Q: What does r²SCAN+rVV10 give for a C atom (in a molecule with no bond to the surface; bonded to 3 H and C) of intact adsorbed butanal on α-cristobalite SiO2(101) with 4.9 single silanols per nm² (coverage 0.61 per nm²) (remark: at best metastable, as a reacted form is lower)?
A: The internuclear distance of the carbon-hydrogen bond is 1.09 Å, the C–C bond length is 1.52 Å and the z coordinate relative to the highest non-hydrogen atom of the slab without adsorbate is 1.9 Å.